Simulation summary

| compound | space group | method | remark | result |
|---|---|---|---|---|
| Cd2SiGeAs4 | I-4 | LDA | doubtful: the gap is so narrow that the bands may be inverted | effective mass of electrons 0.02 m_e |
| SiGeO4 | Cmmm | GGA-PBEsol | - | bulk elastic modulus 262 GPa |